Computed values

HSE06 on r2SCAN geometries run on amorphous InGaZnO₄ generated with a cooling rate of 270 K/ps, In atom (bonded to 5 O; 3.46 Å from the defect) at interstitial H (charge +1; as a hydroxyl; nearest metals Zn at 2.6 Å, Zn at 2.6 Å, Zn at 2.7 Å, In at 2.9 Å and Ga at 3.1 Å) (remark: such values missed their lab check, which had only other elements; a learned potential made the glass) finished: QCC C_Q for In-115 = 252 MHz